Crystal & System & Theory & Result \\
\hline
1st TS for Ti-O cleavage with HF₂⁻(aq) as the etching species and the Ti(OH)₃-OTi(OH)₃ cluster standing in for TiO₂ & no further explicit waters, etchant at 1 mol/L, a path on which the metal first binds the new group; at this point: Ti-F forms and H transfer & ωB97M-V/SMD//B3LYP-D4 & Ti(central)–O(leaving) Wiberg index 0.91; net atomic charge of the titanium centre from intrinsic atomic orbitals 1.50 e; IAO charge on the leaving O -0.77 e; Wiberg bond index (WBI) for the incipient Ti–F bond 0.09 \\
first transition state encountered when aqueous F⁻ breaks the Ti-O bond of Ti(OH)F₂-OTi(OH)₃ (a cluster representing TiO₂) & 3 further explicit waters, etchant at 1 mol/L, a path on which the metal first binds the new group; at this point: Ti-F forms and H transfer & ωB97M-V/SMD//B3LYP-D4 & Ti(central)–O(leaving) Wiberg index 0.59; net atomic charge of the titanium centre from intrinsic atomic orbitals 1.46 e; IAO charge on the leaving O -0.75 e \\